DFT results

DD-PBE0 on HSE06 geometries gives the vacancy-Si pair (v(Ga)–Si(Ga)) in zincblende gallium phosphide (charge +1, spin 3/2, about Cs symmetry, nucleus: P with 4 Ga at 2.36 to 2.37 Å, 3.79 Å from the atom with the most spin, mean of 2 alike) (remark: the ground state is unsure; the isotropic part lacks core polarization) an isotropic ³¹P hyperfine coupling constant of 10.3 MHz and a ³¹P anisotropic hyperfine coupling constant b (A∥ = a + 2b) of 6.89 MHz.
PBEsol on HSE06 geometries gives B on C's site next to B on C's site in 3C-SiC (F-43m) (3C polytype, charge +1, spin 1/2, about Cs symmetry, nucleus: C with 4 Si at 1.85 to 1.89 Å, 3.01 Å from the atom with the most spin) (remark: probably depends on the cell's size) an isotropic HFCC for ¹³C of 3.07 MHz, an anisotropic ¹³C HFC A_aniso (A∥ = A_iso + 2A_aniso) of 3.16 MHz and a N↑ − N↓ in the atom's Voronoi cell of 0.029 electrons.
rev-vdW-DF2 gives the Langmuir–Hinshelwood step Ni(tmeda)Cl₂* + AlH₃* → Ni(tmeda)Cl* + AlH₃Cl* on Al-terminated NiAl(100) (tmeda: tetramethylethylenediamine) (remark: this method puts whole depositions too far uphill) a ΔE of reaction with adsorbates at infinite separation of -0.15 eV.
HSE06 on r²SCAN geometries predicts that Si-doped AlP (F-43m, 3.8×10²⁰ cm⁻³, 1.56% of Al sites substituted) (neutral dopants in a periodic supercell, undoped r2SCAN lattice parameters, without SOC) (remark: not checked against measurements) has an ε_F − ε_c for rigid undoped-host bands at matched electron concentration of 0.241 eV and a rigid-band DOS at E_F of the host at the same n-type carrier concentration of 2.6e+21 per eV per cm³.